## SiH2 adsorbed on α-cristobalite SiO2(101) with 4.9 single silanols per nm², coverage 0.61 per nm², intact
RPBE-D3//r2SCAN+rVV10 results
remark: the same calculation in r2SCAN+rVV10 missed its lab check; at best metastable, as a reacted form is lower in r2SCAN+rVV10
adsorption energy (negative if bound): -0.97 eV

## Hf(NEtMe)4 adsorbed on 4H-SiC(0001), with one H on each top Si atom, coverage 0.64 per nm², intact
r2SCAN+rVV10 results
remark: not checked against measurements
adsorption energy (negative if bound): -0.61 eV